Computed values

At the r²SCAN level, the (100) face of MnFeSi<sub>2</sub> [No. 4] (top layer Mn, then Si) shows a surface energy per unit area of 1.80 J/m^2.
According to r²SCAN, the (10-11) face of C40 NbSi<sub>2</sub> (top layer a half-occupied layer of Si, then Si) has a surface energy per unit area of 1.94 J/m^2.
According to r²SCAN, the (130) face of Na<sub>2</sub>LiGaAs<sub>2</sub> [No. 64] (top layer Na, then As, Na, LiGa, As, Na and As) has a surface energy per unit area of 0.45 J/m^2.
At the r²SCAN level, the (100) face of Cd<sub>2</sub>ZnO<sub>3</sub> [No. 44] (top layer Cd<sub>2</sub>ZnO<sub>3</sub>, then Cd<sub>2</sub>ZnO<sub>3</sub>) shows a surface energy per unit area of 0.92 J/m^2.